[r2SCAN] Mg2 Pd5 Y1 (space group I4/mmm, No. 139): plasma frequency = 4.46 eV, rms Fermi velocity = 6.68 ×10⁵ m/s, resistivity times mean free path = 17.1 ×10⁻¹⁶ Ω m², lowest plasma frequency = 4.26 eV, highest plasma frequency = 4.83 eV, resistivity times mean free path along best axis = 15.5 ×10⁻¹⁶ Ω m²
[r2SCAN] Al1 B1 La2 Pt6 (space group I4mm, No. 107): plasma frequency = 3.45 eV, rms Fermi velocity = 7.40 ×10⁵ m/s, resistivity times mean free path = 31.6 ×10⁻¹⁶ Ω m², lowest plasma frequency = 3.44 eV, highest plasma frequency = 3.45 eV, resistivity times mean free path along best axis = 30.7 ×10⁻¹⁶ Ω m²
[r2SCAN] Ga6 Ru1 (space group Cmcm, No. 63): plasma frequency = 3.21 eV, rms Fermi velocity = 5.49 ×10⁵ m/s, resistivity times mean free path = 28.1 ×10⁻¹⁶ Ω m², lowest plasma frequency = 2.44 eV, highest plasma frequency = 3.98 eV, resistivity times mean free path along best axis = 19.7 ×10⁻¹⁶ Ω m²
[r²SCAN+rVV10] Co1 Nb2 Se6 (space group C2/m, No. 12): plasma frequency = 1.84 eV, rms Fermi velocity = 4.78 ×10⁵ m/s, resistivity times mean free path = 72.7 ×10⁻¹⁶ Ω m², lowest plasma frequency = 0.17 eV, highest plasma frequency = 3.11 eV, resistivity times mean free path along best axis = 25.8 ×10⁻¹⁶ Ω m²
[r2SCAN] As4 Ni2 Pd2 Ti2 Zr1 (space group Pm, No. 6): plasma frequency = 1.03 eV, rms Fermi velocity = 2.03 ×10⁵ m/s, resistivity times mean free path = 100 ×10⁻¹⁶ Ω m², lowest plasma frequency = 0.88 eV, highest plasma frequency = 1.11 eV, resistivity times mean free path along best axis = 84.8 ×10⁻¹⁶ Ω m²
[r2SCAN] Cu4 Ge2 Sc1 Si2 Y2 (space group Immm, No. 71): plasma frequency = 3.17 eV, rms Fermi velocity = 6.07 ×10⁵ m/s, resistivity times mean free path = 31.5 ×10⁻¹⁶ Ω m², lowest plasma frequency = 2.32 eV, highest plasma frequency = 4.02 eV, resistivity times mean free path along best axis = 21.8 ×10⁻¹⁶ Ω m²
[r2SCAN] Ca2Ru2BP2 (space group C2/m): plasma frequency = 3.68 eV, rms Fermi velocity = 5.68 ×10⁵ m/s, resistivity times mean free path = 21.2 ×10⁻¹⁶ Ω m², lowest plasma frequency = 1.55 eV, highest plasma frequency = 5.60 eV, resistivity times mean free path along best axis = 9.18 ×10⁻¹⁶ Ω m²
[r2SCAN] AgZn3Ga12 (space group C2/m): plasma frequency = 8.01 eV, rms Fermi velocity = 11.4 ×10⁵ m/s, resistivity times mean free path = 9.42 ×10⁻¹⁶ Ω m², lowest plasma frequency = 7.54 eV, highest plasma frequency = 8.38 eV, resistivity times mean free path along best axis = 8.51 ×10⁻¹⁶ Ω m²
[r2SCAN] Co4Ga (space group I4/m): plasma frequency = 6.51 eV, rms Fermi velocity = 5.23 ×10⁵ m/s, resistivity times mean free path = 8.57 ×10⁻¹⁶ Ω m², lowest plasma frequency = 6.41 eV, highest plasma frequency = 6.70 eV, resistivity times mean free path along best axis = 7.22 ×10⁻¹⁶ Ω m²
[r2SCAN] B3 Ir1 Mo3 (space group Cmcm, No. 63): plasma frequency = 3.85 eV, rms Fermi velocity = 3.53 ×10⁵ m/s, resistivity times mean free path = 12.6 ×10⁻¹⁶ Ω m², lowest plasma frequency = 3.52 eV, highest plasma frequency = 4.38 eV, resistivity times mean free path along best axis = 10.0 ×10⁻¹⁶ Ω m²
[r²SCAN+rVV10] Ag1 Te4 V1 (space group C2/m, No. 12): plasma frequency = 1.68 eV, rms Fermi velocity = 3.84 ×10⁵ m/s, resistivity times mean free path = 76.4 ×10⁻¹⁶ Ω m², lowest plasma frequency = 0.95 eV, highest plasma frequency = 1.98 eV, resistivity times mean free path along best axis = 55.2 ×10⁻¹⁶ Ω m²
[r2SCAN] Al1 Cu2 Pd6 (space group Fmmm, No. 69): plasma frequency = 5.94 eV, rms Fermi velocity = 7.21 ×10⁵ m/s, resistivity times mean free path = 10.8 ×10⁻¹⁶ Ω m², lowest plasma frequency = 5.85 eV, highest plasma frequency = 6.00 eV, resistivity times mean free path along best axis = 10.2 ×10⁻¹⁶ Ω m²